Calculated properties

In<sub>5</sub>P<sub>4</sub>As (R3m) by PBE -> mean atomic volume 27 A^3/atom
magnesium zinc sulfide (Mg<sub>4</sub>ZnS<sub>5</sub>) (C2/m) by PBE -> mean atomic volume 18 A^3/atom